At the MEAM (force field) level, Pt5Ni4 (I4/mmm) (remark: without LO-TO splitting) shows a top zone-centre optical mode of 218 cm-1. At the PET-MAD-S 1.6 (machine-learned potential) level, MgPd₃Cu₂ (P3̄m1, #164) (remark: without LO-TO splitting) shows a top zone-centre optical mode of 294 cm-1. At the PET-MAD-S 1.6 (machine-learned potential) level, HfTaSi (P4/nmm, #129) (remark: without LO-TO splitting) shows a top zone-centre optical mode of 353 cm-1. According to PET-OMat-S (machine-learned potential), Mg₅Rh₆Te (Cmmm, #65) (remark: without LO-TO splitting) has a top zone-centre optical mode of 325 cm-1. At the EAM (force field) level, Ag₃Cu₂Al₃ (P3m1, #156) (remark: without LO-TO splitting) shows a top zone-centre optical mode of 278 cm-1. According to MACE-MPA-0 (machine-learned potential), Pd8Al (I4/mmm) (remark: without LO-TO splitting) has a top zone-centre optical mode of 204 cm-1. At the N12 level, CaZnP (C2/m, #12) (remark: without LO-TO splitting) shows a top zone-centre optical mode of 298 cm-1. According to r²SCAN, MoMnFeGa (F4̄3m, #216) (remark: without LO-TO splitting) has a top zone-centre optical mode of 303 cm-1. According to r²SCAN, ScFeSi (I4/mmm) (remark: without LO-TO splitting) has a top zone-centre optical mode of 407 cm-1. At the CHGNet 0.3.0+D3(BJ) (machine-learned potential) level, MgMoF₆ (C2/m, #12) (remark: without LO-TO splitting) shows a top zone-centre optical mode of 507 cm-1. According to GGA-PBEsol, Hf3Ni2Si4 (C2/m) (remark: without LO-TO splitting) has a top zone-centre optical mode of 469 cm-1. At the GGA-PBEsol level, FrCuO (Cmcm, #63) (remark: without LO-TO splitting) shows a top zone-centre optical mode of 617 cm-1.